DFT results

Task: estimate the r2SCAN+rVV10 result for the (110) face of orthorhombic C3O6N8 (P2_12_12, #18).
Answer: surface energy 0.16 J/m²

Q: What does r2SCAN meta-GGA give for half-Heusler MgCuBi (F-43m)?
A: The formation energy is -0.15 eV per atom.

Task: estimate the r2SCAN+rVV10 result for the (001) face of orthorhombic Ca2Ni2Cu (Immm, #71) (spin-unpolarized).
Answer: work function 2.39 eV

Task: estimate the r2SCAN+rVV10 result for the (11-23) face of rhombohedral Ba2Zr7O16 (R-3, #148).
Answer: surface energy 1.04 J/m²

Q: What does r2SCAN meta-GGA give for cubic Pt7Sn (Fm-3m, #225)?
A: The net magnetic moment is 0.00 μB per atom.

Task: estimate the r2SCAN meta-GGA result for the (010) face of orthorhombic Ba2VN3 (Cmce, #64).
Answer: ionization potential 1.97 eV

Task: estimate the r2SCAN meta-GGA result for the (101) surface of HgCd2S3 (Cc).
Answer: surface energy 0.39 J/m²

Q: What does r2SCAN+rVV10 give for tetragonal Pb3GeTe4 (P4/mmm, #123)?
A: The density is 7.69 g/cm³, the energy above competing phases is 55 meV/atom and the cohesive energy is 3.23 eV/atom.

Q: What does Boltzmann equation in r2SCAN give for tetragonal ZnBe3Se4 (I-42m, #121) (temperature: 300)?
A: The mean lattice thermal conductivity at 300 K by the Boltzmann equation in r2SCAN is 25.83 W/(m K), the lattice thermal conductivity in its worst direction at 300 K by the Boltzmann equation in r2SCAN is 25.34 W/(m K), the ratio of the best direction's lattice thermal conductivity to the worst's at 300 K by the Boltzmann equation in r2SCAN is 1.03, the mean width of the phonons, as a share of their frequency, in r2SCAN at 300 K is 0.5 % and the share of the lattice thermal conductivity that is tunnelling between modes at 300 K by the Boltzmann equation in r2SCAN is 0.54 %.

Task: estimate the perturbation theory (r2SCAN) result for SrAg2GeSe4 (I222).
Answer: electronic permittivity, as AMSET was given it 7.2

Task: estimate the HSE06 hybrid DFT result for Ga2TeSe2 (Cc).
Answer: calculated least direct gap 1.17 eV and calculated band gap with spin-orbit coupling 1.11 eV

Task: estimate the r2SCAN meta-GGA result for full-Heusler Ni2MnSn.
Answer: largest atomic moment 3.85 μB, magnetisation 0.95 T, size of the spin polarisation at Fermi level 23 % and lead of parallel spins over the best other order 83 meV per magnetic atom
In experiments on it, the saturation magnetisation is 0.754 T (full Heusler, approximate value).

Q: What does r2SCAN meta-GGA give for monoclinic Y6As5S (C2/m, #12)?
A: The formation energy is -1.93 eV per atom.

Q: What does Boltzmann equation in r2SCAN+U give for trirutile NiSb2O6 (temperature: 300)?
A: The mean width of the phonons, as a share of their frequency, at 300 K by the Boltzmann equation in r2SCAN+U is 0.77 % and the share of the lattice thermal conductivity that is tunnelling between modes at 300 K by the Boltzmann equation in r2SCAN+U is 1.14 %.

Task: estimate the G0W0@r2SCAN result for cubic K3Sr (Pm-3m, #221).
Answer: lifetime of electrons at 2 eV by G0W0 2.3 fs, inelastic mean free path of electrons at 2 eV by G0W0 0.5 nm, inelastic mean free path of electrons at 5 eV by G0W0 0.2 nm, lifetime of holes at 2 eV by G0W0 1.3 fs and inelastic mean free path of holes at 2 eV by G0W0 0.6 nm

Task: estimate the r2SCAN meta-GGA result for the (010) face of orthorhombic HfTi3N4 (Cmmm, #65).
Answer: surface energy 1.53 J/m²

Q: What does r2SCAN meta-GGA give for orthorhombic ThTc2Al10 (Cmcm, #63)?
A: The formation energy is -0.46 eV per atom.

Task: estimate the r2SCAN meta-GGA result for orthorhombic MoPt2Si3 (Pmc2_1, #26).
Answer: calculated band gap 0.00 eV

Task: estimate the r2SCANh result for orthorhombic SrTa6O16 (Amm2, #38).
Answer: calculated least direct gap 4.40 eV, calculated band gap with spin-orbit coupling 3.71 eV, density 8.07 g/cm³ and energy above competing phases 14 meV/atom

Q: What does r2SCAN meta-GGA give for tetragonal KCuTe2 (P4/nmm, #129)?
A: The bulk modulus is 28 GPa.

Q: What does HSE06 hybrid DFT give for tetragonal PbTe2 (I4/mcm, #140)?
A: The calculated band gap is 0.00 eV.

Task: estimate the r2SCAN meta-GGA result for the (010) face of monoclinic Fe4AlGe (C2/m, #12).
Answer: work function 4.55 eV

Q: What does HSE06 hybrid DFT give for cubic Ba4GeP4 (P-43n, #218)?
A: The calculated least direct gap is 1.68 eV and the calculated band gap with spin-orbit coupling is 1.65 eV.

Task: estimate the r2SCAN meta-GGA result for Sc12Ni5Al (Immm).
Answer: volume 19.4 Å³ per atom

Task: estimate the isotropic Eliashberg theory in r2SCAN result for tetragonal Sc4AsS3 (I4/mmm, #139).
Answer: superconducting temperature by isotropic Eliashberg theory 1.6 K

Q: What does r2SCAN+rVV10 give for tetragonal TaV4H4 (I4/m, #87)?
A: The width of the hyperbolic range of photon energy is 0.00 eV, the chroma C* is 1, the lightness L* is 79, the redness a* is 1, the yellowness b* is 1 and the least plasma energy over polarisations is 3.92 eV.

Q: What does r2SCAN meta-GGA give for orthorhombic Sc2SO6 (P2_12_12_1, #19)?
A: The formation energy is -2.54 eV per atom.

Q: What does r2SCAN meta-GGA give for the (112) face of orthorhombic Li4MgHg3 (Immm, #71)?
A: The surface energy is 0.68 J/m².

Q: What does r2SCAN meta-GGA give for cubic Mg2RuH6 (Fm-3m, #225)?
A: The net magnetic moment is 0.00 μB per atom.

Task: estimate the AMSET (on r2SCAN's bands) result for orthorhombic B (Pnnm, #58).
Answer: mobility of electrons in the photodiode 491.1 cm²/(V s) and mobility of holes in the photodiode 332.0 cm²/(V s)

Task: estimate the HSE06, on the structure from r2SCAN result for hexagonal Sr5V3O13 (P6_3/m, #176).
Answer: electronic permittivity 3.13

Task: estimate the r2SCAN meta-GGA result for orthorhombic Sm3Ir3Zn (Cmcm, #63).
Answer: density 12.18 g/cm³, energy above competing phases 5 meV/atom and states at Fermi level 0.62 per eV per atom